Task: estimate the PET-OMat-S (machine-learned potential) result for a neutral Ag vacancy (site 4 of 5) in Ag12Zn3Ga (space group P4/mmm) (32-atom cell, from the pure elements).
Answer: formation energy E_f 0.62 eV